Calculated properties

trigonal PtNi2CuAl6 (P3m1, trigonal)
functional: DFT-PBEsol
formation energy from the elements: -0.62 eV atom⁻¹

monoclinic Ga2Al3B3N8 (Pm, monoclinic)
functional: DFT-PBEsol
average distance between Ga and its 4 nearest neighbours: 1.930 Å

trigonal Cs3SnPb2Br9 (P-3m1, trigonal)
functional: DFT-PBEsol
electron effective mass m*: 0.16 m₀

MgCdSSe (R3m), (11-20) surface, 8.3 Å film
functional: LAK
calculated smallest direct gap: 2.937 eV

orthorhombic BaSrHf2O6 (Amm2, orthorhombic)
functional: DFT-PBEsol
calculated band gap: 3.58 eV

CrB-type CaSi (Cmcm), (001) surface, 3.9 Å film
functional: DFT-PBEsol
work function: 2.84 eV

CuPt-ordered GaAs0.5Sb0.5(11-20) surface, 8.3 Å thick
functional: DFT-PBEsol
electron affinity (EA): 4.00 eV

rock-salt PbSe (Fm-3m), (110) surface, 19.2 Å film
functional: RPBE
remark: doubtful: it includes the strain energy of another functional's geometry
surface energy σ: 0.23 J/m^2

rhombohedral lithium gallium ditelluride(11-20) surface (R3m, rhombohedral), 19.8 Å thick
functional: DFT (LDA)
ionization potential (IP): 5.24 eV

orthorhombic ordered RuP0.5Sb0.5(010) surface (Pmn21, orthorhombic), 19.4 Å thick
functional: DFT-PBE
D(E) averaged from about 0.2 eV below to about 0.2 eV above EF: 0.703 states/eV per atom

cubic strontium zirconium oxide
functional: DFT-PBE
a-axis length: 4.173 Å
density ρ: 5.185 g/cm³
avg. NN distance rNN: 2.259 Å
average distance between Zr and its 6 nearest neighbours: 2.086 Å
observed: a = 4.154 Å (cubic perovskite), density 5.48 g/cm³ (cubic, theoretical (X-ray) density)

Cs2Rb3KBr6 (Cmmm)
functional: DFT (LDA)
volume per atom: 32.6 A^3/atom

trigonal TiTaW2 (P-3m1, trigonal), Hf_Ti defect (next to 6 Ta and 8 W), Hf doping level: 16.7%
functional: DFT-PBEsol
D(E) averaged from about 0.4 eV below to about 0.4 eV above EF: 0.972 states/eV per atom

cubic ordered Mg0.75Zn0.25O (P-43m, cubic)
functional: PBEsol+D3(BJ)
calculated band gap: 2.68 eV

rutile (titanium(IV) oxide), N_O defect, doped at 1 in 16, biaxially strained by -1.2% in the (001) plane
functional: SevenNet-0+D3(BJ) (machine-learned potential)
ΔE_sub: 4.42 eV

trigonal Sn3Si3CGe5 (P3m1, trigonal), Sb_Ge defect (site 3 of 5), 1 out of 15
functional: DFT-PBEsol
a-axis length: 4.015 Å
cell parameter along the c axis: 19.82 Å
average bond length at the dopant site (4 nearest neighbors): 2.666 Å
lattice volume change on a per-atom basis: 1.646 %